Computed values

compound & system & method & remark & infrared band strength per cell for out-of-plane polarisation [km/mol] \\
\hline
α-cristobalite SiO2(101) with 4.9 single silanols per nm² & band of the Hf-N stretch of N bonded to two C, Hf and Zn (mixed with the skeletal bend at N bonded to two C, Hf and Zn; skeletal bend at Zn bonded to N and three O; one mode per cell) at the reacting site after the step Zn-O-H* + Hf(NMe2)4 → Zn-O-Hf(NMe2)3* + HNMe2 (earlier: ZnMe2 binds at O-H and loses Me as CH4, then H2O replaces the grafted group's Me with OH, releasing CH4), 1.6 nm² cell & rev-vdW-DF2 & not checked against measurements; the product may have lower forms & 0.0 \\